Computed values

Formula; Space group; Case; Method; Remark; Result
Mo₂WNbSe₈; Imm2, #44; under biaxial strain of +1.5% in the (010) plane, other dimensions fixed; PBE+D3(BJ); -; theoretical VBM–CBM gap 0.00 eV
Ge₂InGaTe₅; P3m1, #156; biaxial ε∥ = +1.5%, (0001) plane; LDA; doubtful; near-Fermi-level density of states (DOS, window half-width ≈ 0.2 eV) 0.329 states/eV per atom